Crystal  Symmetry  Case  Functional  Result
MnO2  P42/m, #84  T = 300 K  r2SCAN+U  median group velocity of heat-carrying phonons along the direction of highest thermal conductivity 3.8 km s⁻¹; median lifetime of phonons carrying heat along the best-conducting direction 18 ps
AcOBr  P4/nmm, #129  T = 300 K  r2SCAN  median group velocity of heat-carrying phonons along the direction of highest thermal conductivity 1.6 km s⁻¹; median lifetime of phonons carrying heat along the best-conducting direction 11 ps
NbCuK2S4  Fddd, #70  T = 300 K  r2SCAN+rVV10  median velocity of phonons carrying heat along the worst-conducting direction 1.4 km s⁻¹; median τ of heat-carrying phonons along the direction of lowest κ 8.5 ps
MnCsP  P4/nmm, #129  T = 300 K  r2SCAN+rVV10  median group velocity of heat-carrying phonons along the direction of highest thermal conductivity 1.3 km s⁻¹; median lifetime of phonons carrying heat along the best-conducting direction 17 ps